Simulation summary

Calculations on Al2Pt9Ta [P4/mmm] with DFT-r2SCAN yield an imaginary part of the interband dielectric function at 0.5 eV of 23, an imaginary part of the interband dielectric function at 0.75 eV of 22, an imaginary part of the interband dielectric function at 1 eV of 29, an imaginary part of the interband dielectric function at 1.25 eV of 31, an imaginary part of the interband dielectric function at 1.5 eV of 31 and an imaginary part of the interband dielectric function at 2 eV of 36.